First-principles data

According to mBJ, Ta<sub>2</sub>SbO<sub>7</sub>F (Cmmm) has a conduction-band effective mass of 0.36 m_0.
At the GGA-PBEsol level, S substituting for B in WB (C2/c) (1 in 14) shows a near-Fermi-level density of states (DOS, window half-width ≈ 0.4 eV) of 0.379 states/eV per atom.
At the HSE level, the (100) facet of CaRuGa<sub>2</sub> (Pnma) (7.3 Å thick film) shows an ionization energy of 4.27 eV.
At the GGA-PBEsol level, KNa<sub>2</sub>LaI<sub>6</sub> (R3) shows a heat of formation of -1.56 eV/atom.
According to r²SCAN, AuNNb3 (R-3m) has a lattice parameter a of 6.001 angstrom and a c-axis length of 7.338 angstrom.
At the HISS level, a Si-on-B substitution in a sheet of UB<sub>2</sub>O<sub>6</sub> (1 of 6 replaced) shows a calculated largest energy gap near the Fermi level of 2.314 eV, a calculated HOMO-LUMO energy gap ΔE<sub>HL</sub> of 0.774 eV, a total magnetization of the cell of 1 Bohr magnetons and a largest local spin magnetic moment μ<sub>spin</sub> of 0.693 Bohr magnetons.
At the r²SCAN level, a neutral Zr-on-Ta antisite in Zr3TaN4 (R-3m) (32-atom cell) shows a near-Fermi-level density of states (DOS, window half-width ≈ 0.4 eV) of 0.330 states/eV per atom.
According to GGA-PBEsol, V<sub>11</sub>Fe (Immm) has a near-Fermi-level density of states (DOS, window half-width ≈ 0.4 eV) of 1.331 states/eV per atom, a Voigt–Reuss–Hill shear modulus of 45.39 GPa, an E<sub>Hill</sub> of 126.9 GPa, a Voigt-Reuss-Hill Poisson ratio ν<sub>VRH</sub> of 0.398, an isotropic aggregate V<sub>P</sub> of 6.290 km s⁻¹ and a transverse acoustic velocity v<sub>T</sub> in polycrystalline form of 2.589 km s⁻¹.